Simulation summary

Q: What does RPBE on rescaled r²SCAN geometries give for a free-standing (111) slab, 0.78 nm thick, of ruthenium monoaluminide (space group Pm-3m) (9 atomic layers, both faces Al-terminated, with 6.5 Cl atoms/nm² adsorbed in an ordered layer on the top face, 300 K, current along [10-1]) (remark: not checked against measurements)?
A: The ballistic-limit G/W is 6.28 G₀/nm, the Sharvin conductance per unit cross section GSh/A is 0.620 ×10¹⁵ S/m², the specific ballistic conductance (G/A) divided by its bulk value is 0.467, the σ/σ_bulk in the constant relaxation time approximation with τ = τ_bulk is 0.290 and the ballistic conductance ratio G/G_clean (same crystallographic direction) is 1.23.

Task: estimate the DFT-r2SCAN result for a free-standing 1.24 nm thick (111) film of NiSi2 (space group Fm-3m) (12 atomic layers, both faces Si-terminated and cut 0.78 Å above the next Ni layer, with 8 O atoms/nm² adsorbed in an ordered layer on the top face, 300 K, current along [10-1]) (remark: not checked against measurements).
Answer: ballistic-limit G/W 6.54 G₀/nm, Sharvin conductance per unit cross section GSh/A 0.407 ×10¹⁵ S/m², specific ballistic conductance (G/A) divided by its bulk value 0.739, σ/σ_bulk in the constant relaxation time approximation with τ = τ_bulk 0.534 and ballistic conductance ratio G/G_clean (same crystallographic direction) 0.850

Q: What does PBEsol on rescaled r²SCAN geometries give for a free-standing 0.57 nm thick (110) film of CuAl2 (space group I4/mcm) (5 atomic layers, both faces Al-terminated and cut 1.35 Å above the next Al layer, with 4.9 N atoms/nm² adsorbed in an ordered layer on the top face, 300 K, current along [1-1-1]) (remark: not checked against measurements)?
A: The G_ball/W (ΔEF = -0.2 eV) is 3.07 G₀/nm, the G_ball/W (ΔEF = -0.1 eV) is 4.63 G₀/nm, the G_ball/W (ΔEF = +0.1 eV) is 5.46 G₀/nm and the G_ball/W (ΔEF = +0.2 eV) is 4.57 G₀/nm.

Task: estimate the PBEsol + non-self-consistent spin-orbit coupling on rescaled r²SCAN geometries result for a free-standing (0001) slab, 3.02 nm thick, of molybdenum monophosphide (space group P-6m2) (19 atomic layers, both faces Mo-terminated, 300 K, current along [1-100]) (remark: not checked against measurements).
Answer: G_ball/W (ΔEF = -0.2 eV) 23.4 G₀/nm, G_ball/W (ΔEF = -0.1 eV) 24.5 G₀/nm, G_ball/W (ΔEF = +0.1 eV) 21.8 G₀/nm and G_ball/W (ΔEF = +0.2 eV) 21.0 G₀/nm

Q: What does DFT-r2SCAN give for a free-standing (110) slab, 2.23 nm thick, of molybdenum (space group Im-3m) (10 atomic layers, 300 K, current along [1-1-1]) (remark: not checked against measurements)?
A: The ballistic-limit G/W is 35.7 G₀/nm, the Sharvin conductance per unit cross section GSh/A is 1.24 ×10¹⁵ S/m², the specific ballistic conductance (G/A) divided by its bulk value is 1.03 and the σ/σ_bulk in the constant relaxation time approximation with τ = τ_bulk is 0.894.

Task: estimate the DFT-PBEsol result for a free-standing 0.8 nm thick (110) film of CoAl (space group Pm-3m) (4 atomic layers, with 8.9 Cl atoms/nm² adsorbed in an ordered layer on the top face, 300 K, current along [001]) (remark: not checked against measurements; the adsorbed atoms are so close that they probably repel and overlap).
Answer: ballistic-limit G/W 8.82 G₀/nm, Sharvin conductance per unit cross section GSh/A 0.855 ×10¹⁵ S/m², specific ballistic conductance (G/A) divided by its bulk value 1.76, σ/σ_bulk in the constant relaxation time approximation with τ = τ_bulk 1.22 and ballistic conductance ratio G/G_clean (same crystallographic direction) 0.927

Task: estimate the RPBE on rescaled r²SCAN geometries result for a free-standing 1.23 nm thick (111) film of CoSi2 (space group Fm-3m) (12 atomic layers, both faces Si-terminated and cut 0.77 Å above the next Co layer, with 8.2 N atoms/nm² adsorbed in an ordered layer on the top face, 300 K, current along [1-21]) (remark: not checked against measurements).
Answer: ballistic-limit G/W 11.2 G₀/nm, Sharvin conductance per unit cross section GSh/A 0.697 ×10¹⁵ S/m², specific ballistic conductance (G/A) divided by its bulk value 0.874, σ/σ_bulk in the constant relaxation time approximation with τ = τ_bulk 0.576 and ballistic conductance ratio G/G_clean (same crystallographic direction) 0.839

Task: estimate the PBEsol + non-self-consistent spin-orbit coupling result for a free-standing (111) slab, 0.23 nm thick, of platinum (space group Fm-3m) (1 atomic layer, 300 K, current along [1-21]) (remark: not checked against measurements).
Answer: G_ball/W (ΔEF = -0.2 eV) 6.22 G₀/nm, G_ball/W (ΔEF = -0.1 eV) 5.03 G₀/nm, G_ball/W (ΔEF = +0.1 eV) 6.11 G₀/nm and G_ball/W (ΔEF = +0.2 eV) 5.60 G₀/nm

Task: estimate the DFT-r2SCAN result for a free-standing (111) slab, 0.66 nm thick, of elemental rhodium (space group Fm-3m) (3 atomic layers, 300 K, current along [10-1]) (remark: not checked against measurements).
Answer: ballistic-limit G/W 17.7 G₀/nm, Sharvin conductance per unit cross section GSh/A 2.08 ×10¹⁵ S/m², specific ballistic conductance (G/A) divided by its bulk value 0.899 and σ/σ_bulk in the constant relaxation time approximation with τ = τ_bulk 0.685

Q: What does PBEsol on rescaled r²SCAN geometries give for a free-standing 1.24 nm thick (111) film of Cu (space group Fm-3m) (6 atomic layers, with 9 F atoms/nm² adsorbed in an ordered layer on the top face, 300 K, current along [10-1]) (remark: not checked against measurements)?
A: The ballistic-limit G/W is 13.9 G₀/nm, the Sharvin conductance per unit cross section GSh/A is 0.872 ×10¹⁵ S/m², the specific ballistic conductance (G/A) divided by its bulk value is 0.737, the σ/σ_bulk in the constant relaxation time approximation with τ = τ_bulk is 0.554 and the ballistic conductance ratio G/G_clean (same crystallographic direction) is 0.716.

Task: estimate the RPBE on rescaled r²SCAN geometries result for a free-standing (010) slab, 1.17 nm thick, of nickel monosilicide (space group Pnma) (7 atomic layers, with 3.5 N atoms/nm² adsorbed in an ordered layer on the top face, 300 K, current along [100]) (remark: not checked against measurements).
Answer: ballistic-limit G/W 6.66 G₀/nm, Sharvin conductance per unit cross section GSh/A 0.435 ×10¹⁵ S/m², specific ballistic conductance (G/A) divided by its bulk value 0.682, σ/σ_bulk in the constant relaxation time approximation with τ = τ_bulk 0.432 and ballistic conductance ratio G/G_clean (same crystallographic direction) 0.746

Task: estimate the DFT-r2SCAN result for a free-standing (100) slab, 0.22 nm thick, of cobalt monosilicide (space group P213) (4 atomic layers, both faces Co/Si-terminated and cut 0.87 Å above the next Co/Si layer, 300 K, current along the less conductive in-plane <100> axis) (remark: not checked against measurements; the relaxation wasn't fully converged; magnetic here, unlike the bulk, perhaps spuriously; functionals differ widely on its moments).
Answer: ballistic-limit G/W 3.95 G₀/nm, Sharvin conductance per unit cross section GSh/A 1.40 ×10¹⁵ S/m², specific ballistic conductance (G/A) divided by its bulk value 21.3, σ/σ_bulk in the constant relaxation time approximation with τ = τ_bulk 80.3 and G↑/(G↑ + G↓) in the ballistic limit (↑ = majority spin) 52 %

Task: estimate the RPBE on rescaled r²SCAN geometries result for a free-standing (0001) slab, 1.07 nm thick, of elemental ruthenium (space group P63/mmc) (5 atomic layers, 300 K, current along [11-20]) (remark: not checked against measurements).
Answer: ballistic-limit G/W 24.2 G₀/nm, Sharvin conductance per unit cross section GSh/A 1.74 ×10¹⁵ S/m², specific ballistic conductance (G/A) divided by its bulk value 1.21 and σ/σ_bulk in the constant relaxation time approximation with τ = τ_bulk 1.02

Task: estimate the DFT-r2SCAN result for a free-standing (010) slab, 0.18 nm thick, of platinum monosilicide (space group Pnma) (1 atomic layer, 300 K, current along [001]) (remark: not checked against measurements; as cut, the layer is separate chains rather than a bonded sheet; partly reconstructed from the ideal cut; very sensitive to the Fermi level).
Answer: ballistic-limit G/W 0.319 G₀/nm, Sharvin conductance per unit cross section GSh/A 0.137 ×10¹⁵ S/m², specific ballistic conductance (G/A) divided by its bulk value 0.350 and σ/σ_bulk in the constant relaxation time approximation with τ = τ_bulk 0.103

Task: estimate the DFT-r2SCAN result for a free-standing (100) slab, 1.37 nm thick, of zirconium(III) nitride (space group Fm-3m) (6 atomic layers, 300 K, current along [011]) (remark: not checked against measurements).
Answer: ballistic-limit G/W 16.2 G₀/nm, Sharvin conductance per unit cross section GSh/A 0.912 ×10¹⁵ S/m², specific ballistic conductance (G/A) divided by its bulk value 0.808 and σ/σ_bulk in the constant relaxation time approximation with τ = τ_bulk 0.753

Task: estimate the DFT-r2SCAN result for a free-standing (110) slab, 1.81 nm thick, of moly disilicide (space group I4/mmm) (8 atomic layers, with 5.6 N atoms/nm² adsorbed in an ordered layer on the top face, 300 K, current along [1-10]) (remark: not checked against measurements).
Answer: G_ball/W (ΔEF = -0.2 eV) 3.39 G₀/nm, G_ball/W (ΔEF = -0.1 eV) 3.55 G₀/nm, G_ball/W (ΔEF = +0.1 eV) 5.84 G₀/nm and G_ball/W (ΔEF = +0.2 eV) 5.85 G₀/nm

Q: What does PBEsol on rescaled r²SCAN geometries give for a free-standing 0.63 nm thick (110) film of RhAl (space group Pm-3m) (3 atomic layers, 300 K, current along [1-10]) (remark: not checked against measurements)?
A: The G_ball/W (ΔEF = -0.2 eV) is 4.63 G₀/nm, the G_ball/W (ΔEF = -0.1 eV) is 5.21 G₀/nm, the G_ball/W (ΔEF = +0.1 eV) is 6.03 G₀/nm and the G_ball/W (ΔEF = +0.2 eV) is 7.07 G₀/nm.

Q: What does RPBE on rescaled r²SCAN geometries give for a free-standing (100) slab, 1.82 nm thick, of elemental tantalum (space group Im-3m) (11 atomic layers, 300 K, current along [011]) (remark: not checked against measurements)?
A: The G_ball/W (ΔEF = -0.2 eV) is 31.5 G₀/nm, the G_ball/W (ΔEF = -0.1 eV) is 31.2 G₀/nm, the G_ball/W (ΔEF = +0.1 eV) is 23.2 G₀/nm and the G_ball/W (ΔEF = +0.2 eV) is 21.3 G₀/nm.

Task: estimate the PBEsol + non-self-consistent spin-orbit coupling on rescaled r²SCAN geometries result for a free-standing 1.16 nm thick (100) film of Ir (space group Fm-3m) (6 atomic layers, 300 K, current along [001]) (remark: not checked against measurements).
Answer: G_ball/W (ΔEF = -0.2 eV) 22.8 G₀/nm, G_ball/W (ΔEF = -0.1 eV) 22.5 G₀/nm, G_ball/W (ΔEF = +0.1 eV) 22.6 G₀/nm and G_ball/W (ΔEF = +0.2 eV) 22.2 G₀/nm

Q: What does PBEsol + non-self-consistent spin-orbit coupling on rescaled r²SCAN geometries give for a free-standing (10-10) slab, 1.77 nm thick, of tungsten monocarbide (space group P-6m2) (14 atomic layers, unlike faces with the top one C-terminated, 300 K, current along [0001]) (remark: not checked against measurements; functionals differ widely on its moments)?
A: The G_ball/W (ΔEF = -0.2 eV) is 11.9 G₀/nm, the G_ball/W (ΔEF = -0.1 eV) is 11.6 G₀/nm, the G_ball/W (ΔEF = +0.1 eV) is 10.8 G₀/nm and the G_ball/W (ΔEF = +0.2 eV) is 10.8 G₀/nm.

Task: estimate the PBEsol + non-self-consistent spin-orbit coupling on rescaled r²SCAN geometries result for a free-standing (100) slab, 2.19 nm thick, of PtAl intermetallic (space group P213) (18 atomic layers, both faces Al/Pt-terminated and cut 0.92 Å above the next Al/Pt layer, 300 K, current along the less conductive in-plane <100> axis) (remark: not checked against measurements).
Answer: ballistic-limit G/W 5.05 G₀/nm, Sharvin conductance per unit cross section GSh/A 0.179 ×10¹⁵ S/m², specific ballistic conductance (G/A) divided by its bulk value 0.903 and σ/σ_bulk in the constant relaxation time approximation with τ = τ_bulk 0.951

Q: What does RPBE on rescaled r²SCAN geometries give for a free-standing 0.69 nm thick (111) film of Al (space group Fm-3m) (3 atomic layers, with 7.3 Cl atoms/nm² adsorbed in an ordered layer on the top face, 300 K, current along [10-1]) (remark: not checked against measurements; partly reconstructed from the ideal cut; the adsorbed atoms are so close that they probably repel and overlap)?
A: The ballistic-limit G/W is 13.4 G₀/nm, the Sharvin conductance per unit cross section GSh/A is 1.48 ×10¹⁵ S/m², the specific ballistic conductance (G/A) divided by its bulk value is 1.03, the σ/σ_bulk in the constant relaxation time approximation with τ = τ_bulk is 0.884 and the ballistic conductance ratio G/G_clean (same crystallographic direction) is 1.25.

Task: estimate the DFT-r2SCAN result for a free-standing (0001) slab, 0.86 nm thick, of osmium (space group P63/mmc) (4 atomic layers, 300 K, current along [11-20]) (remark: not checked against measurements).
Answer: ballistic-limit G/W 16.2 G₀/nm, Sharvin conductance per unit cross section GSh/A 1.45 ×10¹⁵ S/m², specific ballistic conductance (G/A) divided by its bulk value 1.24 and σ/σ_bulk in the constant relaxation time approximation with τ = τ_bulk 1.10

Task: estimate the DFT-r2SCAN result for a free-standing (111) slab, 3.03 nm thick, of IrAl intermetallic (space group Pm-3m) (35 atomic layers, both faces Al-terminated, 300 K, current along [1-21]) (remark: not checked against measurements).
Answer: G_ball/W (ΔEF = -0.2 eV) 13.3 G₀/nm, G_ball/W (ΔEF = -0.1 eV) 12.2 G₀/nm, G_ball/W (ΔEF = +0.1 eV) 11.7 G₀/nm and G_ball/W (ΔEF = +0.2 eV) 11.4 G₀/nm